First-principles data

We ran PBE+D3 on a (11$\bar{2}$0)-oriented surface of rhombohedral STeZn$_2$ (R3m) (thickness t = 6.2 Å) and found that its ionization potential is 5.43 eV.

When a free-standing 2D crystal of monoclinic MoReS$_4$ (Pm) (2 monolayers) is calculated with rev-vdW-DF2, the E$_{vac}$ − E$_F$ is 4.59 eV.

When rhombohedral CdSeTeZn (R3m) is calculated with PW91 (remark: doubtful: it includes the strain energy of another functional's geometry), the CdZnTe$_2$–CdZnSe$_2$ mixing energy (R3m endmembers as reference) is 54.07 meV atom⁻¹.

When monoclinic Ba$_3$P$_4$ (Cc) is calculated with DFT (r2SCAN), the length of lattice vector a is 6.216 angstrom, the unit cell dimension b is 18.32 angstrom and the cell length c is 8.091 angstrom.